DFT results

HSE06 hybrid DFT predicts that a slab model of the (001) surface of TiNiAl2 (ca. 12 Å thick, in the ordered crystal's own setting, outermost Al sites occupied by Ge) has a work function Φ of 4.85 eV.
HSE06 hybrid DFT predicts that a (1 1 0)-oriented BaAg2Sb2 surface (P4/nmm, tetragonal) (4.8 Å thick film) has a work function Φ of 3.99 eV.